Simulation summary

| formula | space group | case | functional | result |
|---|---|---|---|---|
| Nb3VC2N2 | Cm | +2% uniaxial strain along [001] | DFT (r2SCAN) | density of states within about 0.2 eV of the Fermi level 0.523 states/eV per atom |
| ordered NbS1.5Se0.5 | P3m1, #156 | - | PBE+D3(BJ) | density 5.164 g/cm³; mean distance to the nearest neighbour 2.485 Å |